With SCAN+rVV10, we obtain for TcKRb2O4(100) [I-4] (film 12.7 angstroms in thickness) (remark: doubtful: it includes the strain energy of another functional's geometry) a specific surface energy of 0.33 J m⁻².
Calculations on half-Heusler PdMgSb(110) [F-43m] (film 15.5 angstroms in thickness) with HISS (remark: doubtful: it includes the strain energy of another functional's geometry) yield a specific surface energy of 0.95 J m⁻².
Calculations on ScSrAs(100) [P4/nmm] (film 10.6 angstroms in thickness) with r2SCAN yield a specific surface energy of 0.84 J m⁻².
Calculations on CuNi2(001) [C2/c] (film 4.0 angstroms in thickness) with HSEsol (remark: doubtful: it includes the strain energy of another functional's geometry) yield a specific surface energy of 1.52 J m⁻².
Calculations on the (100) surface of CoNi2Cu [I4/mmm] (7.0 Å film) with SevenNet-l3i5 (machine-learned potential) yield a specific surface energy of 2.12 J m⁻².
With HSE06, we obtain for the (11-20) surface of Co2AgCu [R-3m] (6.5 Å film) (remark: doubtful: it includes the strain energy of another functional's geometry) a specific surface energy of 0.88 J m⁻².
With r²SCAN+SOC, we obtain for InAuPd(11-20) [R-3m] (film 6.6 angstroms in thickness) (remark: doubtful: it includes the strain energy of another functional's geometry) a specific surface energy of 0.85 J m⁻².
With PBEsol, we obtain for the (110) surface of Sc3CoIn2 [P4/mmm] (4.5 Å film) a specific surface energy of 1.22 J m⁻².
Calculations on the (110) surface of Ti4CuGa5 [P4/m] (4.4 Å film) with LDA (remark: doubtful: it includes the strain energy of another functional's geometry) yield a specific surface energy of 2.25 J m⁻².
Calculations on the (100) surface of Cu2AlBS4 [I-4] (12.7 Å film) with r²SCAN+rVV10 (remark: doubtful: the cells may differ in a second way, such as a distortion that only some of them made, so their differences needn't come from the stated change) yield a specific surface energy of 1.34 J m⁻².
With PBEsol, we obtain for Zn3CdMgTe5(11-20) [R3m] (film 8.8 angstroms in thickness) a specific surface energy of 0.29 J m⁻².
Calculations on the (100) surface of Mo3CoNi2Si3 [Imm2] (3.7 Å film) with HSE12 (remark: doubtful: it includes the strain energy of another functional's geometry) yield a specific surface energy of 1.79 J m⁻².
With HSE06, we obtain for ordered Mg0.2Zn0.8Pt(101) [P4/mmm] (film 8.5 angstroms in thickness) (remark: doubtful: it includes the strain energy of another functional's geometry) a specific surface energy of 1.79 J m⁻².
Calculations on ordered Hf0.6Zr0.4C(110) [I4/mmm] (film 9.3 angstroms in thickness) with SevenNet-0 (machine-learned potential) yield a specific surface energy of 1.71 J m⁻².
With LDA, we obtain for Sc3PTe(010) [P2_1/m] (film 5.8 angstroms in thickness) (remark: doubtful: it includes the strain energy of another functional's geometry) a specific surface energy of 1.45 J m⁻².
Calculations on GaZn2Sc3(110) [P4/mmm] (film 4.7 angstroms in thickness) with SevenNet-l3i5 (machine-learned potential) yield a specific surface energy of 0.87 J m⁻².
With HSE06, we obtain for Fe5O8(110) [C2/m] (film 14.3 angstroms in thickness) (remark: doubtful: it includes the strain energy of another functional's geometry) a specific surface energy of 0.99 J m⁻².
Calculations on the (100) surface of Fe5Rh [C2/m] (8.6 Å film) with r²SCAN+rVV10 (remark: doubtful: it includes the strain energy of another functional's geometry) yield a specific surface energy of 2.81 J m⁻².
With LDA+U, we obtain for the (11-20) surface of SrPuO4 [R-3m] (3.9 Å film) (remark: doubtful: it includes the strain energy of another functional's geometry) a specific surface energy of 0.75 J m⁻².
With LDA, we obtain for the (11-20) surface of Mg4RhAu2Ag [R-3m] (11.3 Å film) (remark: doubtful: it includes the strain energy of another functional's geometry) a specific surface energy of 1.38 J m⁻².
With MS0, we obtain for the (0001) surface of TiZn3 [P63/mmc] (8.5 Å film) (remark: doubtful: it includes the strain energy of another functional's geometry) a specific surface energy of 1.54 J m⁻².
Calculations on K2NiF4-type CoK2F4(001) (film 6.5 angstroms in thickness) with MS-B86bl (remark: doubtful: it includes the strain energy of another functional's geometry) yield a specific surface energy of 0.11 J m⁻².
Calculations on Ta2CN(11-20) [P-6m2] (film 6.0 angstroms in thickness) with r2SCAN yield a specific surface energy of 2.95 J m⁻².
Calculations on the (001) surface of CuPtBiS3 [P212121] (6.2 Å film) with HISS (remark: doubtful: it includes the strain energy of another functional's geometry) yield a specific surface energy of 0.28 J m⁻².
Calculations on GaZnAg2Sc4(11-20) [R-3m] (film 4.7 angstroms in thickness) with MACE-MPA-0 (machine-learned potential) yield a specific surface energy of 1.12 J m⁻².
Calculations on Mn2As2O7(110) [C2/m] (film 15.7 angstroms in thickness) with r²SCAN+rVV10 (remark: not the ground state) yield a specific surface energy of 0.66 J m⁻².
With PET-MAD-S 1.6 (machine-learned potential), we obtain for Sn3Rh2(11-20) [P6_3/mmc] (film 6.3 angstroms in thickness) a specific surface energy of 1.16 J m⁻².
Calculations on the (0001) surface of ScPt2Zn2Ga2 [R-3m] (20.7 Å film) with PET-MAD-S 1.6 (machine-learned potential) yield a specific surface energy of 1.23 J m⁻².
With r2SCAN, we obtain for the (0001) surface of Pt3Al2 [P63/mmc] (13.0 Å film) a specific surface energy of 1.16 J m⁻².
With HSE06, we obtain for orthorhombic NbSrO3(001) (film 5.7 angstroms in thickness) (remark: doubtful: it includes the strain energy of another functional's geometry) a specific surface energy of 1.17 J m⁻².
Calculations on Cu4Ag3(010) [Cm] (film 5.5 angstroms in thickness) with PET-OMAD-S (machine-learned potential) yield a specific surface energy of 1.52 J m⁻².
With r2SCAN, we obtain for Ru4CaGe6(100) [I-42m] (film 9.7 angstroms in thickness) (remark: doubtful: it includes the strain energy of another functional's geometry) a specific surface energy of 1.81 J m⁻².